At the r²SCAN level, an O atom (bonded to 3 Ga at 1.85 to 1.94 Å) (the higher in coupling of 2 such) in amorphous In-Ga oxide (In:Ga = 1:5) (defect-free, quenched sample 5) (remark: such values missed their lab check; a learned potential made the glass) shows a ¹⁷O quadrupolar coupling constant C_Q of 6.49 MHz and a quadrupolar asymmetry parameter η_Q of 0.31.

According to HSE06 on r2SCAN geometries, an O atom (bonded to 3 In and 1 Zn; 2.94 Å from the defect) at an O vacancy holding two H (charge 0; as two H on metals; the missing O was bonded to 2 In and 2 Zn; nearest metals Zn at 1.9 Å, In at 2.2 Å, In at 2.5 Å, Zn at 2.7 Å and Zn at 3.6 Å) in amorphous In-Zn oxide (In:Zn = 1:5) (remark: such values missed their lab check; a learned potential made the glass) has a ¹⁷O quadrupolar coupling constant C_Q of 2.67 MHz.

According to r²SCAN, an O atom (bonded to 1 In, 1 Ga and 2 Zn; 2.85 Å from the defect) at an O vacancy holding one H (charge +1; as H on metal; the missing O was bonded to 2 In and 1 Ga; nearest metals In at 2.0 Å, Ga at 2.0 Å, In at 2.1 Å, Ga at 3.2 Å and Zn at 3.6 Å) in amorphous indium gallium zinc oxide with an atomic ratio of In:Ga:Zn = 2:1:2 (remark: such values missed their lab check; a learned potential made the glass; includes a lasting rearrangement of the glass) has a ¹⁷O quadrupolar coupling constant C_Q of 2.43 MHz and a quadrupolar asymmetry parameter η_Q of 0.48.

At the r²SCAN level, an O atom (bonded to 1 In and 2 Ga; 3.62 Å from the defect) at an O vacancy holding two H (charge +2; as one H on metal and a hydroxyl; the missing O was bonded to 1 In and 2 Ga; nearest metals Ga at 1.9 Å, In at 2.2 Å, Ga at 2.5 Å, Ga at 2.8 Å and Ga at 3.6 Å) in amorphous In-Ga oxide (In:Ga = 1:2) (remark: such values missed their lab check; a learned potential made the glass) shows a ¹⁷O quadrupolar coupling constant C_Q of 4.74 MHz and a quadrupolar asymmetry parameter η_Q of 0.56.

At the r²SCAN level, an O atom (bonded to 3 Ga; 3.71 Å from the defect) at interstitial H (charge -1; as H on metal; nearest metals In at 1.9 Å, In at 2.0 Å, Ga at 3.0 Å, Ga at 3.2 Å and In at 3.4 Å) in amorphous indium gallium zinc oxide with an atomic ratio of In:Ga:Zn = 2:3:1 (remark: such values missed their lab check; a learned potential made the glass; the structure isn't a minimum in HSE06; usually not the lowest form at this charge) shows a ¹⁷O quadrupolar coupling constant C_Q of 6.25 MHz and a quadrupolar asymmetry parameter η_Q of 0.39.

At the r²SCAN level, an O atom (bonded to 3 Ga; 2.90 Å from the defect) at interstitial H (charge -1; as a hydroxyl; nearest metals Ga at 2.4 Å, Ga at 2.5 Å, Ga at 2.6 Å, Ga at 3.0 Å and In at 3.1 Å) in amorphous In-Ga-Zn oxide (In:Ga:Zn = 1:4:1) (remark: such values missed their lab check; a learned potential made the glass; metals trap two of the electrons, and in HSE06 such forms are almost never as stable as charge +1) shows a ¹⁷O quadrupolar coupling constant C_Q of 4.97 MHz and a quadrupolar asymmetry parameter η_Q of 0.48.

At the HSE06 on r2SCAN geometries level, an O atom (bonded to 4 In; 3.69 Å from the defect) at an O vacancy holding one H (charge +1; as H on metal; the missing O was bonded to 3 In and 1 Zn; nearest metals In at 1.8 Å, In at 2.0 Å, Zn at 2.2 Å, In at 2.4 Å and In at 3.4 Å) in amorphous In-Zn-O with In:Zn = 5:1 (remark: such values missed their lab check; a learned potential made the glass; includes a lasting rearrangement of the glass) shows a ¹⁷O quadrupolar coupling constant C_Q of 2.90 MHz.

At the r²SCAN level, an O atom (bonded to 3 Ga; 3.35 Å from the defect) at interstitial H (charge +1; as a hydroxyl; nearest metals Ga at 2.4 Å, Ga at 2.5 Å, Zn at 2.9 Å, In at 3.1 Å and Ga at 3.2 Å) in amorphous indium gallium zinc oxide with an atomic ratio of In:Ga:Zn = 1:2:1 (remark: such values missed their lab check; a learned potential made the glass) shows a ¹⁷O quadrupolar coupling constant C_Q of 3.99 MHz and a quadrupolar asymmetry parameter η_Q of 0.60.

According to LAK on r2SCAN geometries, an O atom (bonded to 1 In and 2 Ga; 3.99 Å from the defect) at an O vacancy holding two H (charge +2; as one H on metal and a hydroxyl; the missing O was bonded to 2 Ga and 2 Zn; nearest metals Zn at 1.5 Å, Ga at 1.9 Å, Zn at 2.2 Å, Ga at 2.3 Å and Ga at 3.3 Å) in amorphous indium gallium zinc oxide with an atomic ratio of In:Ga:Zn = 1:3:2 (remark: such values missed their lab check; a learned potential made the glass) has a ¹⁷O quadrupolar coupling constant C_Q of 5.05 MHz.

According to HSE06 on r2SCAN geometries, an O atom (bonded to 3 Ga at 1.84 to 1.94 Å) in amorphous Ga2O3 (defect-free, quenched sample 8) (remark: such values missed their lab check; a learned potential made the glass) has a ¹⁷O quadrupolar coupling constant C_Q of 6.42 MHz.

At the HSE06 on r2SCAN geometries level, an O atom (bonded to 2 In and 1 Ga at 1.85 to 2.14 Å) (the higher in coupling of 2 such) in amorphous In-Ga-O with In:Ga = 2:1 (undefected host, quenched structure no. 4) (remark: such values missed their lab check; a learned potential made the glass) shows a ¹⁷O quadrupolar coupling constant C_Q of 5.09 MHz.

According to r²SCAN, an O atom (bonded to 3 Ga at 1.84 to 1.99 Å) in amorphous Ga-Zn-O with Ga:Zn = 5:1 (undefected host, quenched structure no. 7) (remark: such values missed their lab check; a learned potential made the glass) has a ¹⁷O quadrupolar coupling constant C_Q of 5.19 MHz and a quadrupolar asymmetry parameter η_Q of 0.14.

At the HSE06 on r2SCAN geometries level, an O atom (bonded to 3 Ga; 2.87 Å from the defect) at an O vacancy holding one H (charge +1; as H on metal; the missing O was bonded to 3 Ga; nearest metals Ga at 1.8 Å, Ga at 1.9 Å, Ga at 2.8 Å, Ga at 3.5 Å and Ga at 3.7 Å) in amorphous Ga-Zn-O with Ga:Zn = 2:1 (remark: such values missed their lab check; a learned potential made the glass; includes a lasting rearrangement of the glass) shows a ¹⁷O quadrupolar coupling constant C_Q of 6.91 MHz.

According to HSE06 on r2SCAN geometries, an O atom (bonded to 4 In; 3.36 Å from the defect) at two interstitial H from a split H2 (charge 0; as one H on metal and a hydroxyl; the metals nearest to either H are In at 1.9 Å, In at 2.4 Å, Ga at 2.4 Å, In at 2.5 Å and In at 2.9 Å) in amorphous In-Ga-O with In:Ga = 3:1 (remark: such values missed their lab check; a learned potential made the glass; the sign means little, as η is near 1) has a ¹⁷O quadrupolar coupling constant C_Q of -2.23 MHz.

At the LAK on r2SCAN geometries level, an O atom (bonded to 1 In, 1 Ga and 1 Zn; 3.85 Å from the defect) at an O vacancy (charge +2; the missing O was bonded to 2 In and 1 Ga; nearest metals In at 2.3 Å, Ga at 2.6 Å, In at 2.8 Å, Zn at 3.0 Å and In at 3.8 Å) in amorphous In-Ga-Zn oxide (In:Ga:Zn = 4:1:1) (remark: such values missed their lab check; a learned potential made the glass) shows a ¹⁷O quadrupolar coupling constant C_Q of 5.04 MHz.

According to r²SCAN, an O atom (bonded to 2 Ga and 1 Zn; 3.20 Å from the defect) at an O vacancy with one H 2.1 Å away (charge -1; as H on metal; the missing O was bonded to 1 Ga and 2 Zn; the metals nearest to the vacant site are Zn at 1.4 Å, Ga at 1.6 Å, Zn at 2.8 Å, Zn at 3.4 Å and Zn at 3.6 Å) in InGaZnO4 in the amorphous state (remark: such values missed their lab check; a learned potential made the glass; metals trap two of the electrons, and in HSE06 such forms are almost never as stable as charge +1) has a ¹⁷O quadrupolar coupling constant C_Q of 4.50 MHz and a quadrupolar asymmetry parameter η_Q of 0.69.

According to r²SCAN, an O atom (bonded to 3 In and 1 Zn at 2.09 to 2.33 Å) in amorphous In-Ga-Zn oxide (In:Ga:Zn = 10:1:1) (defect-free, quenched sample 5) (remark: such values missed their lab check; a learned potential made the glass) has a ¹⁷O quadrupolar coupling constant C_Q of -4.46 MHz and a quadrupolar asymmetry parameter η_Q of 0.22.

At the r²SCAN level, an O atom (bonded to 2 In and 2 Ga; 2.75 Å from the defect) at an O vacancy (charge 0; the missing O was bonded to 1 In and 2 Ga; nearest metals Ga at 1.5 Å, In at 1.9 Å, Ga at 2.2 Å, Ga at 3.4 Å and Ga at 3.5 Å) in amorphous indium gallium zinc oxide with an atomic ratio of In:Ga:Zn = 3:2:1 (remark: such values missed their lab check; a learned potential made the glass) shows a ¹⁷O quadrupolar coupling constant C_Q of 3.22 MHz and a quadrupolar asymmetry parameter η_Q of 0.39.

At the HSE06 on r2SCAN geometries level, an O atom (bonded to 1 Ga and 3 Zn; 3.19 Å from the defect) at an O vacancy (charge +2; the missing O was bonded to 1 Ga and 3 Zn; nearest metals Ga at 2.1 Å, Zn at 2.7 Å, Zn at 2.8 Å, Zn at 2.9 Å and Ga at 3.2 Å) in amorphous Ga-Zn-O with Ga:Zn = 1:1 (remark: such values missed their lab check; a learned potential made the glass; includes a lasting rearrangement of the glass) shows a ¹⁷O quadrupolar coupling constant C_Q of 2.28 MHz.

At the LAK on r2SCAN geometries level, an O atom (bonded to 3 In and 1 Zn; 2.95 Å from the defect) at an O vacancy (charge 0; the missing O was bonded to 3 In and 1 Zn; nearest metals In at 1.6 Å, In at 2.1 Å, In at 2.4 Å, Zn at 2.7 Å and In at 3.7 Å) in amorphous In-Zn-O with In:Zn = 2:1 (remark: such values missed their lab check; a learned potential made the glass; it may ionize in a larger cell) shows a ¹⁷O quadrupolar coupling constant C_Q of -1.24 MHz.

At the r²SCAN level, an O atom (bonded to 2 Ga and 1 Zn; 2.78 Å from the defect) at an O vacancy holding two H (charge 0; as two H on metals; the missing O was bonded to 1 Ga and 2 Zn; nearest metals Ga at 1.9 Å, Zn at 1.9 Å, Zn at 2.1 Å, Zn at 3.1 Å and Ga at 3.3 Å) in amorphous indium gallium zinc oxide with an atomic ratio of In:Ga:Zn = 1:1:2 (remark: such values missed their lab check; a learned potential made the glass) shows a ¹⁷O quadrupolar coupling constant C_Q of 5.49 MHz and a quadrupolar asymmetry parameter η_Q of 0.32.

According to LAK on r2SCAN geometries, an O atom (bonded to 1 Ga and 2 Zn; 2.59 Å from the defect) at interstitial H (charge -1; as H on metal; nearest metals Ga at 1.7 Å, Zn at 1.7 Å, Ga at 2.6 Å, Zn at 2.9 Å and Zn at 3.3 Å) in amorphous Ga-Zn-O with Ga:Zn = 1:2 (remark: such values missed their lab check; a learned potential made the glass; usually not the lowest form at this charge) has a ¹⁷O quadrupolar coupling constant C_Q of 4.73 MHz.

According to LAK on r2SCAN geometries, an O atom (bonded to 2 In and 2 Zn; 3.52 Å from the defect) at an O vacancy holding two H (charge +2; as one H on metal and a hydroxyl; the missing O was bonded to 4 In; nearest metals In at 2.1 Å, In at 2.3 Å, In at 2.3 Å, In at 2.6 Å and Ga at 3.5 Å) in amorphous indium gallium zinc oxide with an atomic ratio of In:Ga:Zn = 3:1:2 (remark: such values missed their lab check; a learned potential made the glass) has a ¹⁷O quadrupolar coupling constant C_Q of 1.22 MHz.

According to LAK on r2SCAN geometries, an O atom (bonded to 2 In and 1 Ga; 3.54 Å from the defect) at an O vacancy (charge 0; the missing O was bonded to 3 In and 1 Zn; nearest metals In at 1.7 Å, Zn at 1.9 Å, In at 2.5 Å, In at 2.6 Å and In at 3.2 Å) in amorphous indium gallium zinc oxide with an atomic ratio of In:Ga:Zn = 2:1:3 (remark: such values missed their lab check; a learned potential made the glass; includes a lasting rearrangement of the glass) has a ¹⁷O quadrupolar coupling constant C_Q of 4.81 MHz.

At the LAK on r2SCAN geometries level, an O atom (bonded to 3 In; 3.88 Å from the defect) at an O vacancy holding two H (charge +2; as one H on metal and a hydroxyl; the missing O was bonded to 4 In; nearest metals In at 2.0 Å, In at 2.3 Å, In at 2.4 Å, In at 2.9 Å and In at 4.0 Å) in In2O3 in the amorphous state (remark: such values missed their lab check; a learned potential made the glass) shows a ¹⁷O quadrupolar coupling constant C_Q of 5.04 MHz.

According to LAK on r2SCAN geometries, an O atom (bonded to 4 Zn; 3.37 Å from the defect) at an O vacancy holding two H (charge +2; as one H on metal and a hydroxyl; the missing O was bonded to 1 Ga and 3 Zn; nearest metals Ga at 1.7 Å, Zn at 2.1 Å, Zn at 2.1 Å, Zn at 2.3 Å and Zn at 3.4 Å) in amorphous Ga-Zn oxide (Ga:Zn = 1:5) (remark: such values missed their lab check; a learned potential made the glass; the sign means little, as η is near 1) has a ¹⁷O quadrupolar coupling constant C_Q of 2.24 MHz.

At the LAK on r2SCAN geometries level, an O atom (bonded to 3 In and 1 Zn; 3.14 Å from the defect) at an O vacancy (charge 0; the missing O was bonded to 3 In; nearest metals In at 1.7 Å, In at 1.9 Å, In at 2.0 Å, In at 3.6 Å and Zn at 3.7 Å) in amorphous indium gallium zinc oxide with an atomic ratio of In:Ga:Zn = 3:1:1 (remark: such values missed their lab check; a learned potential made the glass) shows a ¹⁷O quadrupolar coupling constant C_Q of 1.58 MHz.